DFT results

InBi$_{5}$S$_{2}$Se$_{2}$Te$_{5}$ (space group Cm) was studied in optB86b-vdW (remark: doubtful: it includes the strain energy of another functional's geometry), where its energy relative to the composition-weighted average of Bi$_{6}$S$_{2}$Se$_{2}$Te$_{5}$ and In$_{6}$S$_{2}$Se$_{2}$Te$_{5}$ in their C2/m forms equals 2.822 meV atom⁻¹.